Calculated properties

We ran r2SCAN+rVV10 with HSE06 band edges on fcc Ag(110) on a rhombohedral NaYS2(10-14) substrate, fit 4 (remark: this method failed a lab check: a barrier's change between two metals on one substrate) and found that its Schottky barrier height for electrons is 0.549 eV and its Schottky barrier height for holes is 2.63 eV. We ran r2SCAN+rVV10 on a cubic LuMg(100)/hexagonal SrIn2P2(10-10) stack (remark: this method failed a lab check: work of separation) and found that its work of separation is 1.91 J m-2. When a monoclinic As2Te3(001)/cubic InP(111)A heterostructure, fit 3 is calculated with r2SCAN+rVV10 with HSE06 band edges, the VBO (film − the substrate) is 0.586 eV and the CBO (film − the substrate) is -0.131 eV. We ran r2SCAN+rVV10 on a fcc Ag(100)/CsCl-type PrHg(100) stack and found that its work of separation is 2.07 J m-2, its minimum interfacial distance is 2.86 angstrom and its V_CPD is 1.16 eV.